r²SCAN predicts that a Ti_Si center in diamond cubic silicon [No. 227] (in its lowest form at each charge) has a ΔV_rel (q = -1, EF = EV) of 8.9 Å^3, a relaxation volume of the defect with charge -1, electron chemical potential at the CBM of 11.7 Å^3, a min. slope of formation energy vs. (001) biaxial tensile strain across orientational variants of the defect, q = -1, EF = VBM of -87 meV/%, a biaxial strain coefficient of the defect formation energy ((001) plane, tensile positive), highest value over all orientations, charge state -1, Fermi energy at the valence-band edge of -30 meV/%, a strain derivative of the defect formation energy for uniaxial stress along [110] (tensile strain positive), charge state -1, EF at the VBM, minimum over defect orientations of -41 meV/% and a strain coefficient of the formation energy (tension positive) for uniaxial loading along [110] with free lateral relaxation, most positive over orientations, charge -1, Fermi level at EV of -14 meV/%. HSE06 predicts that a Na_Ga center in wurtzite gallium(III) nitride (in its lowest form at each charge) (remark: not checked against measurements) has a ΔV_rel (q = -1, EF = EV) of 8.5 Å^3, a relaxation volume of the defect with charge -1, electron chemical potential at the CBM of 2.4 Å^3, a dΔE_f/dε for (001) in-plane biaxial strain (positive in tension), q = -1, εF = 0 at the VBM of -142 meV/%, a strain derivative of the defect formation energy for uniaxial stress along [100] (tensile strain positive), charge state -1, EF at the VBM, minimum over defect orientations of -63 meV/% and a strain coefficient of the formation energy (tension positive) for uniaxial loading along [100] with free lateral relaxation, most positive over orientations, charge -1, Fermi level at EV of -41 meV/%. HSE06 gives Mg on Al's site next to O on N's site in wurtzite AlN [P63mc] (in its lowest form at each charge) (remark: not checked against measurements) a ΔV_rel (q = +1, EF = EV) of 3.9 Å^3, a relaxation volume of the defect with charge +1, electron chemical potential at the CBM of 10.9 Å^3, a dΔE_f/dε for (001) in-plane biaxial strain (positive in tension), q = +1, εF = 0 at the VBM of -48 meV/%, a strain derivative of the defect formation energy for uniaxial stress along [100] (tensile strain positive), charge state +1, EF at the VBM, minimum over defect orientations of -19 meV/% and a strain coefficient of the formation energy (tension positive) for uniaxial loading along [100] with free lateral relaxation, most positive over orientations, charge +1, Fermi level at EV of -14 meV/%. HSE06 predicts that a F_i center in zinc-blende SiGe [No. 216] (an ordered alloy, in its lowest form at each charge) (remark: the same atoms are lower as another defect; not checked against measurements) has a ΔV_rel (q = +1, EF = EV) of 16.2 Å^3, a relaxation volume of the defect with charge +1, electron chemical potential at the CBM of 13.4 Å^3, a dΔE_f/dε for (001) in-plane biaxial strain (positive in tension), q = +1, εF = 0 at the VBM of -111 meV/%, a strain derivative of the defect formation energy for uniaxial stress along [110] (tensile strain positive), charge state +1, EF at the VBM, minimum over defect orientations of -98 meV/% and a strain coefficient of the formation energy (tension positive) for uniaxial loading along [110] with free lateral relaxation, most positive over orientations, charge +1, Fermi level at EV of -9 meV/%. DD-r2SCAN predicts that a vacancy of In in InGaZnO4 [P2/m] (with its cations ordered, in its lowest form at each charge) (remark: a doubtful state; not checked against measurements) has a relaxation volume ΔV_rel of the 0 charge state of 6.3 Å^3. DD-r2SCAN gives Hf on Al's site in α-Al2O3 [R-3c] (in its lowest form at each charge) (remark: not checked against measurements) a relaxation volume ΔV_rel of the 0 charge state of 11.3 Å^3. PBEsol predicts that interstitial N in α-Ti [P63/mmc] (in the lowest form on its migration path) (remark: this method missed its lab check) has a relaxation volume of 4.8 Å^3. RPBE gives an Ag_Ta center in tantalum metal (Ta) [No. 229] (remark: the same calculation in PBEsol missed its lab check) a relaxation volume of -0.6 Å^3, a dE_f/dε for biaxial strain in the (110) plane, tension positive of 7 meV/% and a slope of defect formation energy vs. axial tensile strain, uniaxial stress in the [100] direction of 2 meV/%. r²SCAN gives an In_Si center in fluorite-type cobalt disilicide (remark: not checked against measurements) a relaxation volume of 10.6 Å^3, a dE_f/dε for biaxial strain in the (001) plane, tension positive of -104 meV/% and a slope of defect formation energy vs. axial tensile strain, uniaxial stress in the [100] direction of -33 meV/%. r²SCAN predicts that the Co_Au-V_Au complex in gold (Au) [No. 225] (in the lowest form on its migration path) (remark: a rival form or path lies close; the same calculation in PBEsol missed its lab check) has a relaxation volume of -12.1 Å^3. r²SCAN predicts that Sb on Al's site in B2 NiAl [Pm-3m] (remark: not checked against measurements) has a relaxation volume of 7.9 Å^3, a dE_f/dε for biaxial strain in the (001) plane, tension positive of -62 meV/% and a slope of defect formation energy vs. axial tensile strain, uniaxial stress in the [100] direction of -19 meV/%. r²SCAN predicts that B on Si's site in TiSi2 [Fddd] (with a the shortest axis and c the longest) (remark: another form has nearly the same energy) has a ΔV_rel, 192-site supercell of -6.0 Å^3, a shortest defect–Si distance of 2.34 Å and a Bader charge of the B defect atom of -0.91 e. HSE06 predicts that the F_i-H_i complex in baddeleyite-type hafnia (in its lowest form at each charge) (remark: not checked against measurements) has a ΔV_rel (q = +1, EF = EV) of 1.9 Å^3 and a relaxation volume of the defect with charge +1, electron chemical potential at the CBM of 1.9 Å^3. DD-r2SCAN predicts that the V_O-H_i complex in zircon (ZrSiO4) (in its lowest form at each charge) (remark: not checked against measurements) has a ΔV_rel (q = -1, EF = EV) of -1.2 Å^3, a relaxation volume of the defect with charge -1, electron chemical potential at the CBM of -5.5 Å^3, a dΔE_f/dε for (001) in-plane biaxial strain (positive in tension), q = -1, εF = 0 at the VBM of 77 meV/%, a strain derivative of the defect formation energy for uniaxial stress along [100] (tensile strain positive), charge state -1, EF at the VBM, minimum over defect orientations of -21 meV/% and a strain coefficient of the formation energy (tension positive) for uniaxial loading along [100] with free lateral relaxation, most positive over orientations, charge -1, Fermi level at EV of 93 meV/%. r²SCAN predicts that the Ti_Cu-V_Cu complex in copper (Cu) [No. 225] (in the lowest form on its migration path) (remark: a rival form or path lies close; the same calculation in PBEsol missed its lab check) has a relaxation volume of 0.5 Å^3. r²SCAN predicts that a V_Mg center in rock-salt magnesia (in its lowest form at each charge) (remark: not checked against measurements) has a ΔV_rel (q = -2, EF = EV) of 4.2 Å^3, a relaxation volume of the defect with charge -2, electron chemical potential at the CBM of -15.4 Å^3, a dΔE_f/dε for (001) in-plane biaxial strain (positive in tension), q = -2, εF = 0 at the VBM of -61 meV/% and a dE^f/dε under [110] uniaxial tension, charge state -2, EF = EV of -29 meV/%. r2SCAN (VASP) predicts that Te on Si's site at the quadruple Shockley stacking fault (4,4) on (0001) in silicon carbide (SiC) [No. 186] (4H polytype, Zhdanov numbers counted towards the Si face, charge 0) has a relaxation volume far from the fault of 11.1 Å^3. HSE06 predicts that a Ge_Ti center in anatase (titania) (in its lowest form at each charge) (remark: not checked against measurements) has a ΔV_rel (q = +1, EF = EV) of -0.3 Å^3 and a relaxation volume of the defect with charge +1, electron chemical potential at the CBM of -0.5 Å^3. DD-r2SCAN gives an O_i center in bixbyite indium(III) oxide [No. 206] (in its lowest form at each charge) (remark: not checked against measurements) a ΔV_rel (q = +2, EF = EV) of 10.8 Å^3, a relaxation volume of the defect with charge +2, electron chemical potential at the CBM of 22.2 Å^3, a min. slope of formation energy vs. (001) biaxial tensile strain across orientational variants of the defect, q = +2, EF = VBM of -203 meV/%, a biaxial strain coefficient of the defect formation energy ((001) plane, tensile positive), highest value over all orientations, charge state +2, Fermi energy at the valence-band edge of -46 meV/%, a strain derivative of the defect formation energy for uniaxial stress along [110] (tensile strain positive), charge state +2, EF at the VBM, minimum over defect orientations of -82 meV/% and a strain coefficient of the formation energy (tension positive) for uniaxial loading along [110] with free lateral relaxation, most positive over orientations, charge +2, Fermi level at EV of 10 meV/%. DD-r2SCAN gives a V_O center in alpha-quartz silicon dioxide (in its lowest form at each charge) (remark: not checked against measurements) a ΔV_rel (q = +2, EF = EV) of -3.7 Å^3, a relaxation volume of the defect with charge +2, electron chemical potential at the CBM of 37.6 Å^3, a dΔE_f/dε for (001) in-plane biaxial strain (positive in tension), q = +2, εF = 0 at the VBM of 23 meV/%, a strain derivative of the defect formation energy for uniaxial stress along [100] (tensile strain positive), charge state +2, EF at the VBM, minimum over defect orientations of -21 meV/% and a strain coefficient of the formation energy (tension positive) for uniaxial loading along [100] with free lateral relaxation, most positive over orientations, charge +2, Fermi level at EV of 37 meV/%. HSE06 gives an As_i center in hexagonal germania (in the lowest form on its migration path) (remark: a rival form or path lies close; not checked against measurements) a ΔV_rel (q = +3, EF = EV) of 2.5 Å^3 and a relaxation volume of the defect with charge +3, electron chemical potential at the CBM of 29.4 Å^3. HSE06 gives the Cl_O-V_O complex in cubic scandia [No. 206] (in the lowest form on its migration path) (remark: a rival form or path lies close; not checked against measurements) a ΔV_rel (q = +3, EF = EV) of 13.5 Å^3 and a relaxation volume of the defect with charge +3, electron chemical potential at the CBM of 17.4 Å^3. DD-r2SCAN predicts that the C_O-Cl_O complex in beta-gallium(III) oxide (in its lowest form at each charge) (remark: not checked against measurements) has a ΔV_rel (q = +1, EF = EV) of 15.6 Å^3, a relaxation volume of the defect with charge +1, electron chemical potential at the CBM of 22.8 Å^3, a dΔE_f/dε for (001) in-plane biaxial strain (positive in tension), q = +1, εF = 0 at the VBM of -383 meV/% and a dE^f/dε under [100] uniaxial tension, charge state +1, EF = EV of -118 meV/%. DD-r2SCAN predicts that a vacancy of As in zinc-blende AlAs [F-43m] (in its lowest form at each charge) (remark: not checked against measurements) has a ΔV_rel (q = -1, EF = EV) of -23.8 Å^3, a relaxation volume of the defect with charge -1, electron chemical potential at the CBM of -20.9 Å^3, a min. slope of formation energy vs. (001) biaxial tensile strain across orientational variants of the defect, q = -1, EF = VBM of 27 meV/%, a biaxial strain coefficient of the defect formation energy ((001) plane, tensile positive), highest value over all orientations, charge state -1, Fermi energy at the valence-band edge of 311 meV/%, a strain derivative of the defect formation energy for uniaxial stress along [110] (tensile strain positive), charge state -1, EF at the VBM, minimum over defect orientations of 13 meV/% and a strain coefficient of the formation energy (tension positive) for uniaxial loading along [110] with free lateral relaxation, most positive over orientations, charge -1, Fermi level at EV of 153 meV/%.